Crystal  Symmetry  Case  Method  Remark  Formation enthalpy [eV]
HfTi2SiO8  Imm2  neutral Ti vacancy (site 2 of 2), 48-atom cell, from the pure elements  PET-OMat-S (machine-learned potential)  doubtful: the cell's symmetry or starting geometry may have kept it from a lower structure  13.23